DFT results

Formula, Symmetry, Functional, Result
Bi2Mo2O7(TeO3)2, P-1, r²SCAN, electron effective mass 6.50 m₀
C16H10Br2O3, P-1, r2SCAN + spin-orbit coupling, VB spin splitting 0.00 meV; linear spin-splitting coefficient for holes 0.00 eV Å; conduction-band spin splitting 0.00 meV; linear spin-splitting coefficient of the conduction band 0.00 eV Å